Simulation summary

Formula; System; Functional; Remark; ΔE of fission into supported clusters of size 2 and 2 [eV]
Cu4 cluster adsorbed on clean InP(110); lowest-energy structure found, unreacted with the surface; r2SCAN+rVV10; "this method missed its lab check; an atom lies within the surface; includes a change of depth between the clusters; rests on an intact structure that is metastable against reacting with the surface"; 0.35